We ran PET-MAD-S 1.6 (machine-learned potential) on Zn2NH [Fddd] and found that its cell volume per atom is 10 A^3/atom.
When BaY4In5 [P4/mmm, tetragonal] is calculated with PET-MAD-S 1.6 (machine-learned potential), the cell volume per atom is 29 A^3/atom.